orthorhombic SnGeO₄ [Cmmm] | r2SCAN+rVV10 | net magnetic moment: 0.0 μB/atom
MgAl2O4 [Cmmm] | r2SCAN | density: 3.30 g/cm³ | energy above competing phases: 128 meV/atom | cohesive energy: 6.02 eV/atom; vs lab value: MgAl2O4 (Fd-3m): cohesive energy 6.101 eV per atom; MgAl2O4 (spinel, Fd-3m): density 3.582 g/cm³
trigonal PtAgC [P3m1] | r2SCAN | formation energy: 0.7 eV/atom
orthorhombic Mo₇Si₃ [Cmmm] | r2SCAN | volume: 14 Å³/atom
tetragonal Na₄CdOF₄(120) slab [P4₂/m] | r2SCAN | ionization energy: 4.5 eV
cubic Ni₇O₈ [Fm3̄m] | r2SCAN+U | net magnetic moment: 0.0 μB/atom
Mn4Ir2H11 [P1] | r2SCAN | formation energy: -0.1 eV/atom
tetragonal Cu₂SiO₄ [I4₁/amd], double counting: following, bands: r2scan, kelvin: 600 | r2SCAN+DMFT at 600 K, paramagnetic | paramagnet's largest lasting local moment along one axis by DMFT: 0.87 μB | largest instantaneous local moment along one axis by DMFT: 0.94 μB
Ni2Rh2O5 [P-3] | r2SCAN+U | net magnetic moment: 0.0 μB/atom
K2Na3B3 [P4mm] | r2SCAN | density: 1.15 g/cm³ | energy above competing phases: 36 meV/atom | cohesive energy: 2.96 eV/atom | states at Fermi level: 0.38 per eV per atom
trigonal AcBiOF₄(0001) slab [P3m1] | r2SCAN (remark: perhaps lowered by a distortion) | surface energy: 0.5 J/m2
MnAl3 [I4/mmm], double counting: fixed, bands: r2scan, kelvin: 600 | r2SCAN+DMFT at 600 K with a fixed double counting, paramagnetic | paramagnet's gap by DMFT: 0.0 eV | paramagnet's largest lasting local moment along one axis by DMFT: 1.56 μB | largest instantaneous local moment along one axis by DMFT: 2.32 μB; vs lab value: MnAl3 (phase not stated): band gap 0 eV (metallic, no gap)
monoclinic Fe₃AlF₁₂ [C2] | r2SCAN+U | net magnetic moment: 0.0 μB/atom
orthorhombic Ti₂Co₂NiCuInSn [Pmm2] | PBEsol | volume: 14 Å³/atom
triclinic NiHf₂O₆ [P1̄] | r2SCAN+U | formation energy: -2.8 eV/atom
CsCl-type AuZn(110) slab | r2SCAN | work function: 4.8 eV